First-principles data

Calculations on Ca₂InNSb in P4/mmm with r²SCAN yield a volume-specific absorption cross-section σ_abs/V of a small sphere in H₂O (400–700 nm) of 12 μm²/μm³ and a volume-specific absorption cross-section σ_abs/V of a small sphere in H₂O (700–1350 nm) of 8.0 μm²/μm³.